[DFT-PBE] orthorhombic ordered Cd0.8Hg0.2Te (Imm2): heat of formation = -0.40 eV/atom
[DFT (r2SCAN)] tetragonal InAs (P4/mmm), in the InSb lattice: D(E) averaged from about 0.2 eV below to about 0.2 eV above E_F = 0.516 states/eV per atom
[rev-vdW-DF2] monoclinic Mg3GeO4 (Cm): V/N = 10.9 Å³ per atom
[PET-MAD-S 1.6 (machine-learned potential)] MgGeCS (Pmm2): bulk modulus K = 91 GPa
[PET-OMAD-S (machine-learned potential)] Al6PAs4Sb (R3): bulk modulus K = 66 GPa
[DFT-PBE] tetragonal Sn2TiNbO6 (P4/mmm): density ρ = 6.101 g/cm³, avg. NN distance r_NN = 2.140 Å, cell parameter a = 4.011 Å, lattice parameter c = 8.022 Å, average distance from the Ti site to its 6 nearest neighbors = 1.999 Å
[PBE+D3(BJ)] trigonal ordered WSe1.75Te0.25 (P3m1), +1% equibiaxial strain in (0001): harmonic average of the effective mass of holes over crystal directions = 1.057 mₑ, E(ε) − E(0) = 2.680 meV atom⁻¹, direction-averaged in-plane stress σ_ip (positive for tension) = 2.146 GPa
[DFT (r2SCAN)] hexagonal CeYCo6B4 (P6/mmm), -1.5% equibiaxial strain in (0001): calculated E_g = 0.00 eV
[PET-OMAD-S+D3(BJ) (machine-learned potential)] hexagonal GaBNAs (P-6m2), +2% uniaxial deformation along [11-20] (remark: without LO-TO splitting): ω_max(Γ) = 895 cm^-1
[PBE+rVV10L] InAlN2 (P-6m2), at 8 GPa: calculated E_g = 0.83 eV [observed: Al0.5In0.5N (alloy, wurtzite, P63mc): optical gap = 2.56 eV (film, sputtered on sapphire, degenerate n-type 10^20-10^21 cm-3, Burstein-Moss shifted)]
[MACE-MPA-0 (machine-learned potential)] cubic Li2AgSn (F-43m) (remark: without LO-TO splitting): ω_max(Γ) = 321 cm^-1
[SevenNet-l3i5 (machine-learned potential)] KBa4Sb3O (I4/mcm), -0.75% biaxial strain in the (010) plane: V/N = 37.2 Å³ per atom